{"formula": "Si2H7NS", "sg": "Cc", "xc": "HSE06", "theoretical minimum vertical band gap [eV]": 4.031}